Computed values

At the vdW-DF-cx level, Ba1 In2 Sc1 (space group P4/mmm, tetragonal) (with the lattice vectors of BaYIn2) shows an electronic DOS in a window of about ±0.2 eV centered on the Fermi energy of 0.831 states/eV per atom and an average Fermi velocity of 3.769 10⁵ m/s.

At the DFT (r2SCAN) level, Bi1 Ga1 In3 P3 (space group Pmm2, orthorhombic) shows an electronic DOS in a window of about ±0.2 eV centered on the Fermi energy of 0.024 states/eV per atom.

According to AM05, Ti4RhPd (space group P4/mmm) has an electronic DOS in a window of about ±0.2 eV centered on the Fermi energy of 0.686 states/eV per atom.

At the HISS+SOC level, Ni1 Pt1 Ti1 Zn1 (space group I-4m2, tetragonal) shows an electronic DOS in a window of about ±0.2 eV centered on the Fermi energy of 0.067 states/eV per atom.